Calculated properties

an O vacancy with added N near the interface of amorphous SiO2 on amorphous InGaZnO4 (model 2), 0.5 Å into the amorphous InGaZnO4 from interface 2 / TASK (remark: one site in one model; shallow levels aren't counted; includes a wider rearrangement of the stack) / stable charge state q at EF = EV (amorphous InGaZnO4): 2 e / stable charge state with the Fermi level at the conduction band minimum of a-InGaZnO4: -1 e
O vacancy whose neighbors include 2 N in place of 2 O, near the interface of a-Al2O3 on a-InGaZnO4, 0.6 Å into the amorphous Al2O3 from interface 1 / r2SCAN (remark: one site in one model; shallow levels aren't counted; a nearby site is lower; a lower state of another sort isn't counted; the defect moves or rebonds away from this site; includes a wider rearrangement of the stack) / stable charge state q at EF = EV (amorphous InGaZnO4): 4 e / stable charge state with the Fermi level at the conduction band minimum of a-InGaZnO4: 0.00 e